Calculated properties

DFT (PBEsol) run on K2B2ZrO6 (R-3m), Ca substituting for K, 1 in 8 (remark: doubtful) finished: substitution energy E_sub = 0.54 eV
r2SCAN meta-GGA run on keithconnite (Pd₂₀Te₇), silver replacing palladium (site 3 of 4), 1 in 20 finished: substitution energy E_sub = 0.35 eV
r²SCAN+rVV10 run on orthorhombic MgGeN₂ (Pna2₁), vanadium replacing germanium, 1 in 8 finished: substitution energy E_sub = -1.09 eV
r2SCAN meta-GGA run on Cu₂C₃S₃ (P1̄), antimony replacing carbon (site 1 of 3), 1 in 12 finished: substitution energy E_sub = 2.96 eV
TM run on AuTlS2 (P4/mbm), Ag substituting for Au, 1 in 8 (remark: doubtful: it includes the strain energy of another functional's geometry) finished: substitution energy E_sub = 0.49 eV
r²SCAN+rVV10 run on Ga₄Al₄TeSe₇ (P3m1), mercury replacing gallium (site 2 of 4), 1 in 16 (remark: doubtful: it includes the strain energy of another functional's geometry) finished: substitution energy E_sub = 1.53 eV
r2SCAN meta-GGA run on ScPS4, Sn substituting for Sc in a sheet, 1 in 6 finished: substitution energy E_sub = 4.97 eV
DFT (PBEsol) run on Y₂Ga₂Se (R3̄m), tellurium replacing selenium, 1 in 7 finished: substitution energy E_sub = 0.99 eV
HSE06 hybrid DFT run on Mo₂P₃ (P6̄m2), arsenic replacing phosphorus (6-fold site), 1 in 21 (remark: doubtful: it includes the strain energy of another functional's geometry) finished: substitution energy E_sub = 0.96 eV
PET-MAD-S 1.6 (machine-learned potential) run on Nb3AuN (R-3m), Al substituting for Au, 1 in 7 finished: substitution energy E_sub = -0.88 eV
MACE-MPA-0 (machine-learned potential) run on A15 Ta₃Sn, tungsten replacing tin, 1 in 8 finished: substitution energy E_sub = 0.71 eV
DFT (PBEsol) run on BaCaRu₂O₈ (P1̄), nitrogen replacing oxygen (4-fold site), 1 in 24 finished: substitution energy E_sub = 2.59 eV